DFT results

Hf2ZrS4Te2 (P3m1), neutral Zr vacancy, 36-atom cell, from the pure elements / HSE06+D3(BJ) (remark: doubtful: it includes the strain energy of another functional's geometry) / formation energy: 5.49 eV
Co4Ni2Cu (P3m1), Ru substituting for Co (site 6 of 8), 12.5% Ru / optB88-vdW / D(E) averaged from about 0.4 eV below to about 0.4 eV above EF: 1.073 states/eV per atom / DOS spin polarization near EF: -47.64 % / largest local spin magnetic moment μ_spin: 1.644 μB